| Compound | Symmetry | Functional | Normalized volume derivative of the magnetic moment, (V/M)(dM/dV) | Modulus of hydrostatic compression [GPa] |
|---|---|---|---|---|
| Co3Fe2 | R-3m | r²SCAN | 0.40 | 199 |
| VInMnF6 | C2 | r2SCAN+U | 0.00 | 29.1 |